| Compound | System | Functional | Remark | Segregation energy of the defect from the CuAl2 lattice interior (negative = trapped at the boundary) [eV] |
|---|---|---|---|---|
| diffusion of the interstitial O along the coincidence interface of Al-terminated θ-CuAl2(001) with two sheets of graphene | supercell with 3:20 surface unit cells, rotation angle 15°, in-plane strains in graphene of 3.5% and -0.4% | RPBE+D4 | the same calculation in r2SCAN missed its lab check; an idealized interface; its electronic state is unsure; its dispersion energy is unsure | -0.64 |